Calculated properties

## Rb2CdPb in Cmcm, neutral Pb vacancy, 32-atom cell, from the pure elements
PET-OMat-S+D3(BJ) (machine-learned potential) results
defect formation enthalpy ΔH_f: 1.11 eV

## Mo3S3SeTe2 in Cm, neutral Te-on-S antisite (site 1 of 2), 36-atom cell, from the pure elements
r2SCAN+rVV10+SOC results
remark: doubtful: it includes the strain energy of another functional's geometry
defect formation enthalpy ΔH_f: 1.27 eV